DFT results

## Ba3Au2Ge4, (001)-oriented film, ca. 9 Å thick, in the ordered crystal's own setting, outermost Ba sites occupied by Ca
HSE03 results
theoretical bandgap: 0.0 eV

## MgZnCd3STe4 (space group Cc)
DFT (r2SCAN) results
theoretical bandgap: 1.3 eV

## Ti2ZnAl3 (space group P63/mmc), (10-10) face, 13.3 Å thin film
DFT (r2SCAN) results
N(E) within ~0.2 eV of EF: 0.750 states/eV per atom

## BaRuIn3 (space group R-3m), silver-on-ruthenium substitution (Ag_Ru), site fraction 1/7
DFT (r2SCAN) results
length of lattice vector a: 7.369 Å
lattice constant c: 8.997 Å
⟨d⟩ from the doped site to its 6 NNs: 2.677 Å
relative change in mean atomic volume: 1.121 %

## Ca2Pt3AuGe4 (space group C222), indium-on-germanium substitution (In_Ge) (site 1 of 3), site fraction 1/12
DFT-PBEsol results
N(E) within ~0.4 eV of EF: 0.433 states/eV per atom

## Ni4Au2Si7 (space group C2/m), (0 0 1) face, 14.9 Å thin film
DFT-PBEsol results
surface energy σ: 2.0 J/m^2

## MnSi2 (space group I4/mmm)
MS0 results
N(E) within ~0.4 eV of EF: 0.181 states/eV per atom
spin polarisation in the vicinity of the Fermi level: 80.57 %
largest atomic spin magnetic moment: 1.047 Bohr magnetons

## Fe7Pt6 (space group R-3m), (10-11) surface, 4.1 Å film
PBEsol+DMFT results
max. long-lived d moment (PM state): 2.831 Bohr magnetons
largest instantaneous d-shell magnetic moment: 2.976 Bohr magnetons

## Tl2PtCl4Br2 (space group I4/mmm), (1 0 1) face, 22.8 Å thin film
DFT-PBEsol results
CBM depth below vacuum: 5.3 eV

## InHBr (space group C2/m), (001) surface, 17.9 Å film
DFT (r2SCAN) results
theoretical minimum direct energy gap: 2.900 eV

## La2Ni4GeSb3 (space group P-4m2), silicon-on-antimony substitution (Si_Sb) (4-fold site), site fraction 1/12
DFT (LDA) results
N(E) within ~0.4 eV of EF: 0.537 states/eV per atom

## TiTaO4 (space group P2/c), (0 0 1) face, 5.0 Å thin film
r2SCAN+SOC results
CBM depth below vacuum: 4.1 eV

## Na2Li4W3O12 (space group P-1)
DFT (r2SCAN) results
calculated density: 4.312 g/cm3
average nearest-neighbour interatomic distance: 1.851 Å
length of lattice vector a: 9.098 Å
b-axis length: 9.135 Å
lattice constant c: 9.311 Å
mean separation ⟨d⟩ between lithium and its 4 closest neighbors: 1.985 Å

## Nb2VC2, (001) film, about 11 Å thick (on the ordered crystal's own axes), with W for the outermost V
MS-B86bl results
N(E) within ~0.2 eV of EF: 0.611 states/eV per atom

## La2YSb3O8I2 (space group I4mm)
hybrid DFT (HSE06) results
formation energy from the elements: -2.3 eV per atom

## Ti3Sn (space group Pm-3m), lead-on-titanium substitution (Pb_Ti), site fraction 1/24
DFT (r2SCAN) results
N(E) within ~0.4 eV of EF: 1.263 states/eV per atom

## LaNiBi (space group F-43m), neutral nickel self-interstitial (Ni_i), 24-atom cell, chemical potentials of the pure elements
DFT (r2SCAN) results
formation enthalpy: 1.8 eV

## B20 PtAl (space group P213), iron-on-platinum substitution (Fe_Pt), site fraction 1/16
hybrid DFT (HSE06) results
remark: doubtful: it includes the strain energy of another functional's geometry
substitution energy E_sub: 2.6 eV

## BeCd3S4 (space group I-42m), bromine-on-sulfur substitution (Br_S), 25% Br-doped
DFT (LDA) results
theoretical highest occupied to lowest unoccupied eigenvalue gap: 0.000 eV

## ZrBi (space group P213), (0 0 1) face, 11.5 Å thin film
DFT-PBEsol results
N(E) within ~0.4 eV of EF: 0.672 states/eV per atom

## V2MnSi6 (space group C222)
DFT-PBEsol results
net spin moment: 0.1 μ_B/atom

## VRh (space group Cmmm), (1 0 0) face, 8.6 Å thin film
vdW-DF results
vacuum work function: 4.2 eV

## Ga5AlN3As3 (space group P31m), (10-10) face, 10.7 Å thin film
hybrid DFT (HSE06) results
theoretical minimum direct energy gap: 0.625 eV

## SrYAgSSe2 (space group Cmcm), (1 1 0) face, 3.9 Å thin film
hybrid DFT (HSE06) results
ionization potential (IP): 5.2 eV

## YLuNi8Cd2 (space group P-4m2)
MACE-MPA-0 (machine-learned potential) results
energy of mixing ΔE_mix (reference states: YNi4Cd and LuNi4Cd, both in space group F-43m): 0.005 meV per atom

## Li4HF3 (space group Pm-3m), oxygen-on-fluorine substitution (O_F), site fraction 1/12
B3PW91 results
remark: doubtful: the k-mesh, or the interpolation on it, may be too coarse
theoretical highest occupied to lowest unoccupied eigenvalue gap: 0.000 eV

## LiAuS2 (space group C2/m), (1 0 0) face, 16.8 Å thin film
DFT (r2SCAN) results
CBM depth below vacuum: 5.6 eV

## Mg2CdZnS4 (space group I-42m)
hybrid DFT (HSE06) results
length of lattice vector a: 5.678 Å
lattice constant c: 11.22 Å

## SrCaYO3 (space group C2/m)
DFT-PBEsol results
theoretical bandgap: 0.0 eV

## NiCu3 (space group Pmmn)
DFT (r2SCAN) results
average volume per atom: 11 Å³/atom

## Y2ScN3 (space group P-3m1), (11-20) face, 5.0 Å thin film
r2SCAN+SOC results
CBM depth below vacuum: 2.7 eV

## MgAc2O4 (space group I4/mmm), neutral actinium monovacancy (V_Ac), 35 atoms/cell
MS2 results
theoretical largest spacing between adjacent energy levels near the Fermi level: 3.346 eV
theoretical highest occupied to lowest unoccupied eigenvalue gap: 0.000 eV